First-principles data

orthorhombic La2Zn2O5 (001) surface in Pnma, 2 O termination above O, from the bulk band edges
functional: HSE06
electron affinity: 1.70 eV

rhombohedral Cu3MgFe2O8 (10-11) surface in R-3m, a half-occupied layer of Cu termination above Fe
functional: r²SCAN
WF: 5.22 eV

Cd4Te3Se in Pmm2, neutral Te vacancy, site 1c at 0.5 0 0.26, Te-rich
functional: r²SCAN+rVV10
defect formation energy: 2.70 eV

bulk 2H-tungsten(IV) sulfide, migration of the nitrogen interstitial, q=-1
functional: RPA+ on r²SCAN's orbitals
remark: this method missed its lab check
barrier height for (0 0 1) in-plane migration: 2.92 eV

Cu2B2SeS3 in C2, Mg on Cu's site, in the growth that favours it most
functional: r²SCAN with HSE06 band edges
defect formation energy at the valence band maximum (q = +1): 0.46 eV
defect formation energy at the valence band maximum (q = -1): 4.72 eV

alpha-strontium metasilicate, chlorine at the oxygen position, 8f position, fractional coordinates 0.22, 0.41, 0.38, synthesis conditions most favouring the defect
functional: r²SCAN with HSE06 band edges
defect formation energy at mid-gap: 1.51 eV

cubic MgTaCoIr (111) surface in F-43m, a half-occupied layer of Co termination above Mg
functional: r²SCAN
WF: 3.50 eV

C10H12CdN4O4 in P-1, H vacancy, site 2i at 0.32 0.55 0.2
functional: r²SCAN+rVV10 with HSE06 band edges
number of unpaired electrons per defect of charge +1: 0.00
number of unpaired electrons per defect of charge 0: 1
number of unpaired electrons per defect of charge -1: 0.00